Simulation summary

Calculations on a (100) film of Ga2O3 (about 12 Å thick, with Al for the outermost Ga) with PBEsol yield an E<sub>vac</sub> − E<sub>CBM</sub> of 4.23 eV.